Relaxed structures from a DFT study of interstitial O near the interface of amorphous Al2O3 on amorphous In3GaZn2O8

They can include metastable forms and reference structures, such as a clean host or a free molecule. Learned potentials proposed many of the starting structures, and made any amorphous part.

A periodic cell (Al52Ga10In30O159Zn20, charge +2), relaxed in HSE06:
271
Lattice="11 0 0 0 11 0 0 0 26.1985" pbc="T T T"
O 7.602 9.465 0.216
O 0.384 10.11 0.194
O 9.962 4.813 0.309
In 8.226 3.538 0.379
In 2.765 3.683 0.645
O 5.581 7.287 0.621
Zn 3.578 0.302 0.755
Zn 6.992 0.173 0.87
Ga 5.805 5.423 1.045
In 9.436 9.094 1.035
O 6.012 3.144 1.071
In 3.529 7.543 1.124
O 1.384 7.664 1.066
O 3.945 5.259 1.384
In 0.13 6.072 1.447
Zn 0.047 2.566 1.581
O 9.175 2.396 1.763
O 3.254 9.693 1.801
O 3.335 2.014 1.921
Zn 1.333 9.801 1.94
O 1.159 4.14 2.098
O 9.54 7.353 2.276
O 5.871 0.099 2.463
O 0.85 0.875 2.547
O 8.871 10.49 2.53
In 5.422 2.123 2.743
O 6.619 5.69 2.727
Zn 8.471 5.873 3.108
O 3.995 7.271 3.176
Ga 10.325 0.129 3.449
Zn 4.142 5.154 3.394
Ga 2.359 1.552 3.479
Zn 8.877 2.703 3.611
O 0.627 6.547 3.604
O 0.235 9.459 3.59
In 4.268 9.49 3.624
O 7.176 1.941 3.974
O 9.528 4.489 4.009
O 4.802 3.513 4.113
Ga 10.247 7.772 4.074
In 7.254 10.707 4.211
O 3.483 0.358 4.326
In 0.723 4.479 4.264
Zn 2.386 7.111 4.318
O 6.117 8.956 4.279
O 10.026 1.444 4.638
In 6.351 6.927 4.615
O 1.745 2.631 4.838
O 2.71 5.262 4.812
O 8.546 7.163 4.807
O 2.92 8.729 5.233
Zn 1.164 9.515 5.39
In 6.28 2.904 5.61
O 8.786 10.159 5.627
O 6.918 5.033 5.668
O 10.815 8.112 5.864
O 6.318 0.52 6.019
Zn 4.306 0.545 6.077
In 9.025 4.837 6.125
In 3.042 3.962 6.316
O 0.184 4.883 6.254
O 5.08 6.883 6.263
In 9.17 1.012 6.534
Zn 1.113 1.642 6.494
O 4.471 2.451 6.583
O 8.077 2.928 6.748
In 8.883 8.39 6.839
O 1.032 10.699 6.864
Zn 0.371 6.601 7.047
In 3.87 8.26 7.132
Zn 5.862 5.459 7.309
O 10.545 2.207 7.409
O 9.322 6.375 7.585
O 4.298 10.288 7.602
O 2.099 2.795 7.773
O 1.769 7.78 7.844
O 7.142 8.703 7.918
In 6.44 10.739 8.003
O 4.137 4.718 8.083
Ga 0.896 9.482 8.217
O 8.363 0.552 8.439
In 3.993 2.506 8.693
O 10.157 9.068 8.74
O 5.939 1.699 8.927
In 7.747 2.771 8.864
O 6.797 4.812 8.907
In 0.321 2.988 9.126
Zn 8.608 5.588 9.241
O 4.363 8.006 9.207
O 9.39 3.834 9.736
Zn 2.208 7.519 9.818
In 6.527 8.108 9.826
O 1.814 9.626 9.816
In 3.961 10.071 9.857
O 3.291 1.026 9.97
In 4.738 5.222 10.046
O 10.878 1.239 10.25
O 6.085 10.136 10.158
In 9.198 0.116 10.283
Ga 10.099 8.054 10.327
O 1.726 3.776 10.407
O 8.455 7.185 10.392
Zn 1.535 0.421 10.643
O 0.467 6.911 10.632
O 4.549 3.264 10.697
Zn 5.889 1.661 10.928
O 7.918 1.711 10.925
O 3.144 6.332 11.046
O 5.953 6.502 11.123
O 9.796 9.505 11.52
Ga 2.916 2.832 11.562
In 9.129 3.02 11.934
In 1.341 5.346 11.861
O 3.705 9.521 12.01
Zn 7.793 6.454 12.166
O 2.066 1.347 12.281
In 4.438 7.468 12.293
O 10.751 4.043 12.487
O 5.329 1.185 12.687
O 7.911 4.601 12.701
O 2.857 4.162 12.825
O 6.194 8.508 12.752
Zn 5.508 10.3 12.784
O 9.997 1.394 13.279
Ga 9.905 8.957 13.309
O 8.672 7.587 13.526
Ga 0.816 1.436 13.581
In 2.455 9.454 13.67
O 0.609 8.398 13.756
O 0.858 5.687 14.026
O 3.383 7.537 14.019
Ga 5.889 1.97 14.215
Al 10.939 4.235 14.211
O 5.6 3.82 14.275
Al 7.373 4.2 14.315
Zn 3.782 4.437 14.387
O 7.691 2.423 14.452
In 7.113 8.524 14.612
O 1.357 10.976 14.576
O 0.948 2.885 14.701
O 6.354 10.473 14.691
O 9.413 9.932 14.83
Al 0.741 7.103 14.969
In 9.133 1.07 15.193
O 9.528 4.435 15.29
O 7.274 5.652 15.412
O 3.058 9.385 15.749
O 5.254 1.552 15.946
O 4.043 5.776 15.91
O 10.199 7.26 15.879
Al 3.624 7.635 15.858
Al 8.951 5.995 16.026
O 5.615 7.681 15.965
O 1.917 6.885 16.235
Al 6.152 0.052 16.322
O 3.019 3.53 16.252
Al 9.763 8.967 16.309
Al 1.819 10.539 16.282
Al 1.226 2.642 16.442
Al 5.745 5.871 16.43
O 8.078 8.45 16.636
O 10.395 2.058 16.65
Al 2.414 5.208 16.7
O 7.842 0.397 16.79
O 2.035 1.164 16.904
Al 4.55 2.876 16.93
O 0.687 4.32 17
O 0.284 9.72 16.958
Al 9.719 3.614 17.223
O 5.71 4.202 17.241
O 5.496 9.838 17.426
Al 6.532 8.271 17.51
O 8.878 5.221 17.631
O 8.018 2.915 17.764
O 3.849 7.725 17.913
O 6.605 6.425 17.994
Al 7.24 4.479 18.116
O 2.595 10.283 18.226
Al 7.935 1.261 18.322
Al 4.065 9.391 18.348
O 4.212 2.058 18.427
O 2.518 5.288 18.473
Al 2.543 1.184 18.708
Al 0.853 9.635 18.686
O 1.459 2.64 18.873
Al 0.979 4.395 18.881
Al 2.71 6.932 19.009
O 10.194 3.524 19.067
O 6.487 0.644 19.154
O 1.375 8.031 19.228
O 6.816 8.558 19.265
O 9.333 0.91 19.361
O 0.019 5.785 19.398
O 10.204 9.094 19.352
O 0.798 0.25 19.543
Al 10.886 1.903 19.503
Al 7.224 6.84 19.724
Al 9.398 5.075 19.846
Al 5.094 1.606 19.918
O 7.469 4.783 19.866
Al 10.728 7.437 19.963
O 8.945 6.857 20.102
O 4.496 9.376 20.16
Al 6.372 10.019 20.266
Al 9.479 10.383 20.267
O 3.365 0.978 20.385
O 3.411 6.717 20.624
O 5.937 6.43 20.913
O 5.917 2.861 20.957
O 7.963 10.204 21.06
O 0.433 1.948 21.246
O 5.562 0.392 21.35
O 1.605 4.546 21.269
Al 6.158 4.663 21.324
Al 4.795 7.781 21.31
Al 0.949 0.261 21.423
Al 3.832 10.614 21.429
O 9.718 4.632 21.543
O 2.129 9.936 21.538
O 0.49 7.231 21.658
O 10.45 10.405 21.725
Al 2.993 5.488 21.799
O 6.095 8.836 21.993
Al 6.515 1.665 22.246
Al 1.274 3.081 22.222
O 4.408 4.557 22.246
Al 0.087 5.52 22.437
Al 1.693 8.399 22.357
O 8.181 2.182 22.586
O 3.474 8.066 22.642
Al 7.545 9.559 22.647
Al 8.79 3.918 22.871
O 7.178 4.793 22.854
O 2.739 2.455 23.053
O 1.885 5.774 23.339
O 3.954 10.909 23.269
O 0.994 0.469 23.424
O 0.232 3.815 23.363
O 9.018 8.925 23.414
Al 10.447 10.08 23.443
O 7.041 0.071 23.543
Al 4.196 3.347 23.516
O 5.606 2.284 23.679
O 9.949 5.914 23.764
O 0.76 8.868 23.83
Al 2.631 0.867 23.882
O 5.042 6.449 24.139
Al 6.613 5.781 24.24
Al 8.469 1.475 24.25
Al 4.166 7.923 24.255
Al 5.415 10.798 24.292
Al 9.316 7.401 24.354
O 9.817 0.355 24.582
O 9.089 3.279 24.563
O 1.974 5.982 24.736
O 5.441 9.1 24.727
O 7.604 7.176 24.756
Al 10.744 3.999 25.057
O 4.126 3.352 25.289
Al 0.492 0.725 25.368
O 2.895 8.306 25.395
O 1.459 4.886 25.477
O 2.312 0.743 25.566
Al 5.675 2.394 25.618
Al 1.054 8.473 25.602
O 7.429 1.688 25.696
O 6.772 4.842 25.732
O 5.138 0.657 25.819
O 10.291 7.838 25.753
Al 6.582 8.233 25.759
O 0.372 2.447 25.856

A periodic cell (Al52Ga10In30O159Zn20, charge -1, net moment 1 μB), relaxed in HSE06:
271
Lattice="11 0 0 0 11 0 0 0 26.1985" pbc="T T T"
O 0.241 10.088 0.18
O 5.361 7.106 0.262
O 7.503 9.4 0.279
In 8.209 3.6 0.437
O 9.989 4.664 0.423
Zn 6.88 0.229 0.696
Zn 3.6 0.346 0.677
In 2.689 3.694 0.7
Ga 5.708 5.206 0.699
O 5.919 3.157 1.008
In 3.422 7.459 1.047
O 1.3 7.837 1.099
In 9.368 9.085 1.081
O 7.438 5.357 1.276
In 0.079 6.158 1.266
O 3.987 5.199 1.47
Zn 10.979 2.434 1.555
O 9.118 2.242 1.716
O 3.286 9.701 1.66
O 3.386 1.958 1.863
Zn 1.356 9.818 1.899
O 5.916 0.115 2.413
O 9.479 7.373 2.354
O 1.31 3.508 2.476
O 0.866 0.735 2.559
O 8.885 10.429 2.627
In 5.389 2.124 2.701
Zn 8.276 5.801 2.916
O 3.918 7.398 3.061
Ga 2.287 1.705 3.388
Ga 10.361 0.065 3.505
Zn 8.917 2.724 3.538
Zn 4.354 5.226 3.464
O 0.647 6.454 3.498
In 4.239 9.539 3.511
O 6.338 5.801 3.624
O 0.264 9.391 3.621
O 7.188 1.993 3.922
O 9.436 4.543 3.981
Ga 10.29 7.702 4.064
In 7.295 10.786 4.142
O 4.762 3.429 4.174
Zn 2.393 7.096 4.234
O 3.458 0.397 4.262
In 0.724 4.435 4.26
O 6.055 9.131 4.38
O 10.043 1.465 4.608
O 2.779 5.286 4.819
O 1.797 2.573 4.968
O 8.618 7.198 5.014
In 6.515 7.281 5.069
O 2.974 8.683 5.236
Zn 1.231 9.491 5.356
In 6.322 2.877 5.601
O 8.844 10.181 5.63
O 6.885 5.02 5.778
O 10.927 8.052 5.857
Zn 4.338 0.547 5.981
O 6.39 0.583 6.007
In 9.016 4.952 6.061
In 3.115 3.856 6.203
O 0.159 4.861 6.221
In 9.181 1.056 6.493
O 5.161 6.968 6.539
Zn 1.195 1.571 6.551
O 4.539 2.416 6.642
O 8.145 2.961 6.746
In 9.033 8.447 6.882
O 1.161 10.634 6.871
Zn 0.436 6.551 7.052
In 3.82 8.331 7.165
Zn 5.841 5.387 7.403
O 10.621 2.039 7.503
O 9.405 6.392 7.635
O 4.333 10.346 7.59
O 2.139 2.822 7.783
O 1.789 7.76 7.898
O 7.213 8.729 7.887
In 6.461 10.769 7.976
O 4.161 4.69 8.162
Ga 0.953 9.474 8.242
O 8.384 0.558 8.417
In 4.017 2.529 8.719
O 10.202 9.111 8.771
In 7.797 2.764 8.852
O 5.971 1.712 8.955
O 6.859 4.781 8.971
In 0.392 2.979 9.136
Zn 8.671 5.574 9.245
O 4.344 8.09 9.264
O 9.462 3.82 9.718
In 6.548 8.125 9.78
O 1.845 9.652 9.849
Zn 2.278 7.538 9.856
In 4.004 10.131 9.887
O 3.289 1.063 10.01
In 4.795 5.19 10.112
O 6.132 10.151 10.13
In 9.245 0.102 10.232
O 10.893 1.275 10.341
Ga 10.141 8.05 10.343
O 1.817 3.758 10.416
O 8.493 7.197 10.373
O 0.52 6.921 10.642
Zn 1.542 0.423 10.699
O 4.612 3.247 10.757
O 7.971 1.689 10.914
Zn 5.965 1.683 10.956
O 3.199 6.328 11.079
O 5.99 6.546 11.107
O 9.832 9.513 11.514
Ga 2.974 2.8 11.601
In 9.203 2.99 11.9
In 1.413 5.333 11.856
O 3.724 9.56 12.037
Zn 7.83 6.438 12.132
O 2.099 1.334 12.336
In 4.475 7.509 12.299
O 10.847 3.993 12.423
O 7.919 4.566 12.585
O 5.343 1.226 12.707
O 6.213 8.552 12.743
Zn 5.513 10.342 12.846
O 2.903 4.137 12.862
O 10.028 1.417 13.318
Ga 9.913 8.973 13.309
O 8.68 7.596 13.487
Ga 0.843 1.449 13.634
O 0.621 8.403 13.734
In 2.464 9.461 13.691
O 0.864 5.7 13.971
O 3.402 7.534 14.017
Al 10.963 4.233 14.147
Ga 5.897 2.053 14.227
O 5.668 3.893 14.243
Al 7.511 4.227 14.27
O 7.708 2.427 14.437
Zn 3.823 4.464 14.425
In 7.119 8.512 14.608
O 1.351 10.968 14.601
O 0.962 2.913 14.736
O 6.368 10.472 14.687
O 9.422 9.941 14.825
Al 0.742 7.1 14.94
O 9.434 4.515 14.976
In 9.136 1.096 15.221
O 7.267 5.699 15.345
O 3.049 9.376 15.745
O 10.192 7.262 15.834
O 5.248 1.577 15.943
O 4.036 5.768 15.94
Al 8.965 5.968 15.921
Al 3.621 7.622 15.878
O 5.61 7.662 15.941
O 1.905 6.87 16.207
Al 6.153 0.07 16.31
O 3.011 3.541 16.316
Al 9.759 8.964 16.306
Al 1.815 10.53 16.319
Al 5.76 5.842 16.399
Al 1.23 2.668 16.503
O 8.067 8.467 16.606
O 10.395 2.095 16.655
O 7.839 0.404 16.783
Al 2.367 5.212 16.763
O 2.026 1.165 16.909
Al 4.529 2.856 16.993
O 0.657 4.333 17.043
O 0.271 9.707 16.959
O 5.733 4.167 17.224
O 5.48 9.831 17.348
Al 9.787 3.591 17.398
O 8.894 5.162 17.487
Al 6.514 8.271 17.473
O 8.052 2.884 17.776
O 3.84 7.747 17.881
O 6.628 6.388 17.952
Al 7.284 4.454 18.079
O 2.546 10.26 18.187
Al 7.888 1.244 18.341
Al 4.064 9.425 18.315
O 4.163 2.02 18.473
O 2.537 5.337 18.519
Al 0.837 9.617 18.71
Al 2.495 1.146 18.756
O 1.414 2.615 18.854
O 6.431 0.627 19.115
Al 1.093 4.399 19.142
Al 2.775 6.985 19.074
O 10.175 3.513 19.181
O 1.355 8.002 19.225
O 6.805 8.545 19.204
O 9.306 0.903 19.343
O 10.157 9.095 19.294
O 0.001 5.774 19.422
O 0.758 0.253 19.546
Al 10.854 1.885 19.552
Al 7.19 6.846 19.671
O 7.539 4.681 19.83
Al 10.649 7.442 19.924
Al 5.022 1.498 19.977
Al 9.422 5.048 19.974
O 8.893 6.811 20.044
O 4.488 9.494 20.033
Al 9.43 10.37 20.236
Al 6.283 9.957 20.265
O 3.289 0.877 20.428
O 3.48 6.75 20.68
O 5.957 6.309 20.827
O 5.884 2.812 20.928
O 1.721 4.371 20.998
O 7.91 10.207 20.999
Al 6.21 4.566 21.215
O 0.35 1.955 21.297
O 5.545 0.351 21.362
Al 0.88 0.245 21.459
O 1.932 9.836 21.482
Al 3.697 10.375 21.456
O 9.886 4.624 21.634
O 0.115 7.42 21.633
Al 2.9 5.474 21.737
Al 4.908 7.499 21.691
O 10.324 10.464 21.724
O 6.161 8.761 21.897
Al 1.202 3.16 22.198
Al 6.512 1.632 22.251
O 4.311 4.529 22.27
Al 1.629 8.206 22.367
O 3.552 8.496 22.526
O 8.132 2.303 22.63
Al 0.107 5.779 22.575
Al 7.514 9.603 22.602
O 7.206 4.864 22.703
O 1.883 6.39 22.855
O 2.628 2.402 22.979
Al 8.827 4.112 22.96
O 3.887 10.939 23.253
O 0.922 0.426 23.404
Al 10.38 10.065 23.42
O 6.992 0.082 23.488
Al 4.069 3.282 23.475
O 0.597 4.151 23.494
O 5.049 6.758 23.459
O 8.914 8.939 23.469
O 5.489 2.222 23.612
O 9.743 5.935 23.728
Al 2.555 0.855 23.849
O 0.656 8.846 23.84
Al 6.423 5.795 23.99
Al 8.576 1.648 24.244
Al 4.073 8.084 24.155
Al 5.367 10.908 24.231
Al 9.158 7.404 24.38
O 9.301 3.345 24.527
O 9.769 0.369 24.56
O 7.443 7.085 24.736
O 5.361 9.185 24.741
O 3.908 3.219 25.243
Al 10.998 4.023 25.217
O 6.18 4.525 25.17
Al 0.45 0.65 25.349
O 2.759 8.085 25.288
O 2.261 0.543 25.515
Al 5.658 2.581 25.483
O 7.438 1.842 25.603
Al 0.959 8.484 25.581
Al 6.481 8.219 25.723
O 5.19 0.737 25.787
O 10.19 7.75 25.788
O 0.44 2.354 25.854
O 1.358 5.022 26.067

A periodic cell (Al52Ga10In30O158Zn20), relaxed in r2SCAN:
270
Lattice="11 0 0 0 11 0 0 0 26.1985" pbc="T T T"
O 7.654 9.533 0.207
O 0.286 10.082 0.151
In 8.238 3.59 0.425
O 10.142 4.478 0.638
In 2.786 3.773 0.689
O 5.527 7.373 0.715
Zn 3.651 0.321 0.754
O 6.042 3.322 0.883
O 7.637 5.503 0.861
Zn 7.535 0.408 1.027
In 3.445 7.515 1.123
In 9.454 9.048 1.076
O 1.312 7.872 1.165
Ga 5.856 5.598 1.28
In 0.152 6.139 1.329
Zn 10.946 2.528 1.536
O 3.991 5.304 1.489
O 9.046 2.081 1.651
O 3.301 9.706 1.727
O 3.456 2.01 1.828
Zn 1.369 9.841 1.931
O 6.059 0.228 2.333
O 9.479 7.353 2.331
O 0.881 0.762 2.518
O 1.355 3.511 2.468
O 8.874 10.486 2.533
In 5.472 2.217 2.623
Zn 8.297 5.763 2.731
O 6.314 5.791 3.126
O 3.838 7.365 3.189
Ga 2.31 1.764 3.357
Ga 10.357 0.103 3.455
Zn 8.916 2.722 3.493
Zn 4.248 5.25 3.522
O 0.602 6.447 3.536
O 0.197 9.401 3.599
In 4.167 9.495 3.632
O 7.2 2.05 3.934
O 9.416 4.54 3.888
O 4.738 3.461 4.112
Ga 10.217 7.683 4.076
O 3.439 0.422 4.241
In 7.221 10.77 4.154
In 0.688 4.403 4.275
Zn 2.29 7.119 4.331
O 6.051 9.046 4.319
O 10.055 1.497 4.569
In 6.402 7.049 4.788
O 2.702 5.302 4.858
O 1.787 2.584 4.971
O 8.553 7.165 4.976
O 2.874 8.73 5.285
Zn 1.119 9.526 5.354
In 6.278 2.936 5.588
O 8.8 10.185 5.572
O 6.844 5.054 5.79
O 10.855 8.062 5.86
Zn 4.267 0.591 5.978
O 6.304 0.573 5.969
In 8.95 4.985 6.018
O 0.088 4.861 6.229
In 3.059 3.921 6.279
In 9.16 1.065 6.449
O 5.097 6.954 6.402
Zn 1.176 1.569 6.53
O 4.495 2.452 6.621
O 8.122 2.959 6.715
In 8.905 8.429 6.838
O 1.091 10.646 6.876
Zn 0.373 6.559 7.062
In 3.822 8.322 7.165
Zn 5.815 5.462 7.395
O 10.6 2.023 7.495
O 9.36 6.421 7.634
O 4.265 10.372 7.599
O 2.103 2.806 7.793
O 1.746 7.746 7.901
O 7.156 8.744 7.952
In 6.407 10.772 7.954
O 4.125 4.724 8.154
Ga 0.909 9.46 8.234
O 8.347 0.55 8.358
In 3.999 2.536 8.717
In 7.776 2.76 8.824
O 10.149 9.138 8.792
O 5.94 1.704 8.917
O 6.815 4.791 8.967
In 0.366 2.994 9.119
Zn 8.627 5.582 9.226
O 4.33 8.08 9.274
O 9.435 3.837 9.704
Zn 2.278 7.499 9.84
O 1.802 9.654 9.846
In 6.544 8.165 9.88
In 3.948 10.142 9.881
O 3.229 1.095 10.039
In 4.821 5.168 10.114
In 9.236 0.042 10.152
O 6.078 10.211 10.175
Ga 10.143 8.024 10.338
O 10.822 1.318 10.384
O 1.821 3.711 10.415
O 8.485 7.184 10.391
O 0.523 6.891 10.634
Zn 1.46 0.412 10.683
O 4.636 3.217 10.754
Zn 5.968 1.621 10.928
O 7.951 1.645 10.87
O 3.197 6.297 11.083
O 6.005 6.511 11.155
O 9.844 9.492 11.512
Ga 2.99 2.701 11.567
In 9.232 2.929 11.835
In 1.426 5.282 11.849
O 3.717 9.541 12.02
Zn 7.861 6.358 12.12
O 2.085 1.246 12.34
In 4.473 7.492 12.295
O 10.831 3.987 12.431
O 7.941 4.503 12.591
O 5.302 1.22 12.697
O 6.236 8.578 12.677
Zn 5.509 10.344 12.794
O 2.885 4.034 12.854
O 10.004 1.376 13.293
Ga 9.915 8.931 13.285
O 8.693 7.532 13.484
Ga 0.817 1.413 13.61
O 0.622 8.367 13.731
In 2.449 9.471 13.661
O 0.911 5.639 14.024
O 3.384 7.531 14.011
Ga 5.876 2.027 14.22
Al 10.955 4.199 14.155
O 5.665 3.874 14.258
Al 7.515 4.185 14.272
Zn 3.822 4.449 14.369
O 7.687 2.386 14.471
In 7.128 8.498 14.561
O 1.299 10.937 14.608
O 0.924 2.854 14.741
O 6.324 10.434 14.693
O 9.397 9.896 14.805
Al 0.752 7.072 14.942
O 9.441 4.467 15.036
In 9.142 1.056 15.199
O 7.267 5.677 15.337
O 10.203 7.24 15.843
Al 3.616 7.608 15.849
O 3.044 9.365 15.758
O 4.021 5.737 15.897
Al 8.96 5.961 15.93
O 5.593 7.658 15.926
O 5.238 1.549 15.954
O 1.904 6.863 16.236
Al 6.143 0.045 16.31
O 2.988 3.494 16.302
Al 9.756 8.942 16.294
Al 1.793 10.504 16.293
Al 5.745 5.815 16.36
Al 1.218 2.614 16.499
O 8.066 8.434 16.6
O 10.382 2.036 16.696
Al 2.346 5.162 16.708
O 7.844 0.356 16.784
O 2.029 1.115 16.929
Al 4.518 2.843 16.976
O 0.629 4.291 17.025
O 0.256 9.714 16.965
O 5.717 4.156 17.219
Al 9.797 3.595 17.359
Al 6.518 8.232 17.448
O 5.486 9.829 17.429
O 8.888 5.172 17.515
O 8.053 2.89 17.754
O 6.611 6.384 17.926
O 3.837 7.709 17.881
Al 7.268 4.447 18.069
Al 7.957 1.254 18.295
Al 4.059 9.359 18.344
O 2.578 10.231 18.277
O 4.166 2.023 18.48
O 2.52 5.276 18.472
Al 0.801 9.63 18.71
Al 2.498 1.123 18.758
O 1.417 2.592 18.866
Al 2.655 6.945 18.951
O 6.47 0.671 19.078
Al 1.08 4.368 19.137
O 1.281 7.992 19.145
O 10.164 3.492 19.177
O 6.816 8.534 19.198
O 10.124 9.107 19.317
O 9.278 0.883 19.419
O 0.002 5.758 19.423
O 0.771 0.246 19.569
Al 10.854 1.875 19.587
Al 7.189 6.793 19.64
O 7.484 4.715 19.832
Al 10.627 7.435 19.909
Al 5.029 1.551 19.981
Al 9.413 5.029 19.962
O 8.883 6.801 20.046
Al 6.384 10.114 20.032
O 4.609 9.301 20.174
Al 9.4 10.338 20.304
O 3.331 0.851 20.43
O 3.341 6.814 20.574
O 5.831 6.338 20.726
O 5.897 2.792 20.962
O 1.717 4.375 21.003
O 7.852 10.026 21.039
Al 6.104 4.587 21.237
O 5.578 0.29 21.299
O 0.408 1.955 21.32
Al 4.791 7.726 21.254
Al 0.927 0.232 21.479
O 2.011 9.808 21.497
Al 3.751 10.428 21.503
O 9.852 4.646 21.637
O 0.13 7.426 21.617
Al 2.896 5.518 21.678
O 10.346 10.481 21.748
O 4.343 4.586 22.141
Al 1.251 3.164 22.236
Al 6.519 1.601 22.316
O 6.387 8.135 22.361
Al 1.647 8.193 22.374
O 3.685 8.395 22.546
Al 0.107 5.781 22.555
O 8.132 2.325 22.668
O 7.146 5.046 22.714
Al 7.519 9.479 22.684
O 1.899 6.391 22.851
Al 8.787 4.294 23.014
O 2.72 2.497 23.053
O 3.946 10.956 23.259
O 1.027 0.438 23.392
Al 6.508 6.593 23.401
Al 10.433 10.089 23.448
O 6.882 10.977 23.445
Al 4.165 3.448 23.498
O 0.58 4.165 23.5
O 9.003 8.965 23.504
O 5.582 2.383 23.634
O 9.7 5.966 23.694
O 0.707 8.851 23.844
Al 2.643 0.917 23.889
O 4.935 6.426 24.047
Al 4.075 7.909 24.21
Al 8.675 1.742 24.26
Al 5.357 10.754 24.34
Al 9.209 7.44 24.433
O 9.839 0.434 24.542
O 9.276 3.469 24.576
O 7.479 7.233 24.754
O 5.319 9.077 24.831
O 4.104 3.415 25.264
Al 0.058 4.028 25.25
O 2.764 8.069 25.334
Al 0.519 0.658 25.376
Al 5.649 2.399 25.527
O 2.323 0.598 25.551
O 7.47 1.808 25.573
Al 1.007 8.467 25.602
O 5.115 0.726 25.758
O 0.447 2.358 25.833
O 10.287 7.678 25.803
Al 6.542 8.303 25.867
O 1.4 5.062 26.028
